Calculated properties

* AlN, nearest-neighbor Ca_Al–Ca_Al pair, charge +1, spin 3/2, about C1 symmetry, nucleus: Al with 4 N at 1.85 to 1.90 Å, 3.54 Å from the atom with the most spin: PBEsol on HSE06 geometries (remark: the ground state is unsure; the sign means little, as η is near 1) ²⁷Al nuclear quadrupole coupling constant (NQCC) 5.02 MHz
* alpha-Al2O3 (R-3c), interstitial Rh, charge 0, spin 1/2, about C1 symmetry, nucleus: Al with 5 O at 1.80 to 1.98 Å, 2.42 Å from the atom with the most spin: r2SCAN on HSE06 geometries ²⁷Al nuclear quadrupole coupling constant (NQCC) 5.23 MHz, N↑ − N↓ in the atom's Voronoi cell -0.013 electrons